DFT results

Crystal; Space group; Functional; Result
orthorhombic N5Sr5Ta; Pbcm; r2SCAN meta-GGA; "mean Bader charge (Sr) 1.43 e; mean Bader charge (Ta) 2.26 e; mean Bader charge (N) -1.88 e"
tetragonal Ag3Ca2Ga4Sn; P-4m2; r2SCAN meta-GGA; "mean Bader charge (Ca) 1.43 e; mean Bader charge (Ag) -0.70 e; mean Bader charge (Ga) -0.15 e; mean Bader charge (Sn) -0.17 e"